Calculated properties

- Sc2FeAlC (space group P4/mmm): r2SCAN+rVV10 average volume per atom 14.9 Å³ per atom
- ordered Ba0.5Sr0.5HfO3 (space group P4/mmm): mBJ computed Eg^dir 5.494 eV
- Co1 Ni9 Pt2 (space group P4/mmm): SevenNet-0 (machine-learned potential) average volume per atom 11.7 Å³ per atom
- C5 Ge3 Sn4 (space group P3m1): DFT (LDA) density of states within about 0.4 eV of the Fermi energy 0.241 states/eV per atom
- Mo3 S8 Zr1 (space group Imm2), biaxial ε∥ = +1%, (010) plane: r2SCAN+D3(BJ) a-axis lattice constant 3.285 Å, b lattice parameter 24.34 Å, c-axis lattice parameter 5.734 Å, D_calc 4.603 g cm⁻³, average nearest-neighbor distance ⟨dNN⟩ 2.432 Å, distance from sulfur to the closest atom in its first coordination shell 2.417 Å
- Cs3MoO3H3 (space group R3), -1% uniaxial strain along [1-100]: DFT-PBEsol electron band mass 1.08 m_e
- ordered AlP0.5As0.5 (space group Pmn21), uniaxial strain ∥ [010]: -1.2%: DFT-PBEsol a-axis lattice constant 3.953 Å, b lattice parameter 13.46 Å, c-axis lattice parameter 6.471 Å, D_calc 3.084 g cm⁻³, average nearest-neighbor distance ⟨dNN⟩ 2.384 Å, distance from arsenic to the closest atom in its first coordination shell 2.433 Å
- Bi3 O16 Sb1 V4 (space group P2): DFT-r2SCAN average volume per atom 13.3 Å³ per atom